Computed values

## orthorhombic HfZr2Rh3(0 1 0) slab (space group Immm), 8.7 Å thick layer
PBEsol results
mean density of states in a window of roughly ±0.2 eV centred on E_F: 0.805 states/eV per atom

## tetragonal HfTaC2(1 0 0) slab (space group P4/nmm), 4.8 Å thick layer
HSE12s results
remark: doubtful: it includes the strain energy of another functional's geometry
surface energy γ: 3.98 J m-2

## Ta3Cr, (110) film, about 9 Å thick, with Mn for the outermost Cr
HSE06 results
work function φ: 4.70 eV

## NiTa2Se6, P substituting for Se (site 2 of 3) in a sheet, 1 in 18
HSE06 results
mean density of states in a window of roughly ±0.4 eV centred on E_F: 0.118 states/eV per atom

## tetragonal La2BiO2 (space group I4/mmm), Ta incorporated on the Bi sublattice, sublattice concentration 1/5
vdW-DF3-opt1 results
mean density of states in a window of roughly ±0.4 eV centred on E_F: 0.377 states/eV per atom

## monoclinic Mo2Se3Te (space group C2/m), 2D sheet, 2 ML
rVV10 results
cleavage energy E_cl: 0.48 J m-2

## LaRhSn3 (space group I4mm)
PBEsol results
mean density of states in a window of roughly ±0.4 eV centred on E_F: 0.380 states/eV per atom

## trigonal Nb2W3Mo4 (space group P-3m1)
PET-OMat-S (machine-learned potential) results
arithmetic mean of the Voigt and Reuss shear moduli: 108.6 GPa
Young's modulus (Voigt–Reuss–Hill average): 284.7 GPa
elastic stiffness constant C11: 391.0 GPa
elastic stiffness constant C12: 175.0 GPa
elastic stiffness constant C13: 189.2 GPa
elastic stiffness constant C33: 370.8 GPa

## rhombohedral Ca2IrB (space group R3m), neutral vacant Ir site, 28-atom simulation cell, with respect to the elemental phases
PET-MAD-S 1.6 (machine-learned potential) results
formation enthalpy: 1.61 eV

## Mg3HgS4 (space group Pmn21), Ga substituting for Mg (site 2 of 2), 1 in 12
r²SCAN results
unit cell dimension a: 8.106 Å
cell parameter along the b axis: 7.053 Å
unit-cell parameter c: 6.597 Å
mean dopant-site bond length (CN = 4): 2.318 Å
per-atom volume change ΔV/V_0: 0.492 %

## tetragonal Rb2KNbO4 (space group I-42m), Ba incorporated on the K sublattice, sublattice concentration 1/4
sX-LDA results
theoretical width of the largest electronic gap close to E_F: 3.928 eV
theoretical HOMO-LUMO energy gap ΔE_HL: 0.000 eV

## orthorhombic Hf2SnN4 (space group Cmcm)
PBEsol results
CBM effective mass: 0.51 m_e

## Ti2WCuAl8 (space group Amm2), Hg substituting for Al (next to 6 Al, 2 Cu, 2 Ti and 2 W), 1 in 24
LDA results
remark: doubtful: it includes the strain energy of another functional's geometry
energy of substitution: 0.12 eV

## triclinic La6PtSe3S2 (space group P-1), neutral antisite Pt on the S sublattice, 36-atom host supercell
r²SCAN results
mean outward relaxation of the nearest neighbours around the defect: 0.002 Å
displacement d_max of the most displaced host atom: 0.045 Å

## tetragonal Ru4Pt3 (space group I4/mmm)
PET-MAD-S 1.6 (machine-learned potential) results
arithmetic mean of the Voigt and Reuss shear moduli: 124.5 GPa
Young's modulus (Voigt–Reuss–Hill average): 322.9 GPa
elastic stiffness constant C11: 495.3 GPa
elastic stiffness constant C12: 127.3 GPa
elastic stiffness constant C13: 185.6 GPa
elastic stiffness constant C33: 399.3 GPa

## D019 Fe3Ge(10-11) slab (space group P63/mmc), 15.1 Å thick layer
optPBE-vdW results
mean density of states in a window of roughly ±0.2 eV centred on E_F: 0.818 states/eV per atom
spin polarization near E_F: -23.73 %
maximum spin magnetic moment on a single atom: 2.381 μ_B